Calculated properties

Calculations on the aqueous conversion of [TaCl2(OH)4]⁻ (octahedral, singlet) to [TaOCl2(OH)2(H2O)]⁻ (octahedral, singlet) (mass-balanced with liquid-phase water) with PBE0-D3(BJ)/SMD//B3LYP-D4 with no outer waters (remark: not checked against measurements) yield a standard Gibbs energy change at 25 °C of 5.9 kJ/mol. With ωB97M-V/SMD//B3LYP-D4 with no outer waters, we obtain for the aqueous conversion of [Ce(NH2OH)(H2O)7]³⁺ (dodecahedral, doublet, ligand bound by 1 O on N, protonated at amine N) to [Ce(NH2OH)(H2O)6]³⁺ (capped trigonal prismatic, doublet, ligand bound by 1 O on N, protonated at amine N) (balanced by liquid water; ligand, in any protonation state: hydroxylamine) (remark: not checked against measurements) a standard Gibbs energy change at 25 °C of 4.2 kJ/mol. Calculations on the aqueous conversion of [Cd(NO3)(H2O)5]⁺ (distorted pentagonal bipyramidal, singlet, ligand bound by 2 O) to [Cd(NO3)(H2O)4]⁺ (octahedral, singlet, ligand bound by 2 O) (balanced by liquid water; ligand, in any protonation state: nitrate) with r2SCAN-D4/SMD//B3LYP-D4 with no outer waters (remark: not checked against measurements) yield a standard Gibbs energy change at 25 °C of 11.2 kJ/mol. Calculations on the aqueous conversion of [Ge(C2H2O3)(OH)2(H2O)] (trigonal bipyramidal, singlet, ligand bound by 1 alcohol O and 1 carboxyl O) to [Ge(C2H3O3)(OH)3] (tetrahedral, singlet, ligand bound by 1 alcohol O, protonated at carboxyl O) (balanced by liquid water; ligand, in any protonation state: glycolate) with ωB97M-V/SMD//B3LYP-D4 with no outer waters (remark: not checked against measurements) yield a standard Gibbs energy change at 25 °C of 7.6 kJ/mol. Calculations on the aqueous conversion of [Ga(C2O4)(OH)(H2O)3] (octahedral, singlet, ligand bound by 2 carboxyl O) to [Ga(C2O4)(OH)(H2O)2] (trigonal bipyramidal, singlet, ligand bound by 2 carboxyl O) (balanced by liquid water; ligand, in any protonation state: oxalate) with LC-ωPBE-D3(BJ)/SMD//B3LYP-D4 with no outer waters (remark: not checked against measurements) yield a standard Gibbs energy change at 25 °C of 6.2 kJ/mol. With PBE0-D3(BJ)/SMD//B3LYP-D4 with no outer waters, we obtain for the aqueous conversion of [Ti(C6H4O2)(OH)2(H2O)2] (distorted octahedral, singlet, ligand bound by 2 phenolic O) to [Ti(C6H4O2)(OH)2(H2O)] (trigonal bipyramidal, singlet, ligand bound by 2 phenolic O) (balanced by liquid water; ligand, in any protonation state: catecholate) (remark: not checked against measurements) a standard Gibbs energy change at 25 °C of 0.2 kJ/mol. With PBE0-D3(BJ)/SMD//B3LYP-D4 with no outer waters, we obtain for the conversion of singlet octahedral [SnCl(OH)4(H2O)]⁻ to singlet trigonal bipyramidal [SnCl(OH)4]⁻ in aqueous solution (mass-balanced with liquid-phase water) (remark: not checked against measurements) a standard Gibbs energy change at 25 °C of -12.2 kJ/mol. With ωB97M-V/SMD//B3LYP-D4 with no outer waters, we obtain for the aqueous conversion of [Cu(CHO2)(H2O)5]⁺ (octahedral, doublet, ligand bound by 1 carboxyl O) to [Cu(CHO2)(H2O)4]⁺ (square pyramidal, doublet, ligand bound by 1 carboxyl O) (balanced by liquid water; ligand, in any protonation state: formate) (remark: not checked against measurements) a standard Gibbs energy change at 25 °C of -0.4 kJ/mol.